First-principles data

gas-phase dissociative electron attachment e⁻ + GeH3Et → GeH3 + C2H5⁻ / PBE0-D3(BJ)//ωB97X-D3(BJ) (remark: not checked against measurements) / thermochemical threshold energy at 0 K 3.44 eV